* Ge2 La1 Ni2 Zr1 [P3̄m1]: DFT-HSE06 K_0 116 GPa
* Cd1 S1 Se1 Te1 Zn2 [Cm]: DFT-PBEsol K_0 57 GPa
* Ba4 Ca4 Ga1 Sn3 [P1]: DFT-PBEsol K_0 21 GPa
* Si6 W1 Zr2 [C222]: SevenNet-0 (machine-learned potential) K_0 165 GPa
* Mg2 Ni3 W1 [P4/mmm]: SevenNet-0 (machine-learned potential) (remark: doubtful: it relaxed to a cell whose proportions differ from the given one's by over 8%) K_0 132 GPa
* As1 Ga1 Ni1 [F4̄3m]: MACE-MPA-0 (machine-learned potential) K_0 102 GPa
* B1 P2 Ru3 Sc3 [P6̄2m]: PET-OMat-S (machine-learned potential) K_0 175 GPa
* Ge1 Ta1 V1 [Imma]: MACE-MPA-0 (machine-learned potential) K_0 197 GPa
* In1 O2 S1 Zr4 [P6̄m2]: DFT-PBEsol K_0 159 GPa
* As1 Mg4 N6 P1 [Cm]: DFT-PBEsol K_0 144 GPa
* PdAuIn2 [Fm-3m]: BEEF-vdW K_0 77 GPa
* Se7 Si2 Y2 [C2/m]: SevenNet-l3i5 (machine-learned potential) K_0 39 GPa